compound	symmetry	method	incompressibility [GPa]
trigonal Al2As3Ga	P3m1, #156	PET-OMat-S (machine-learned potential)	64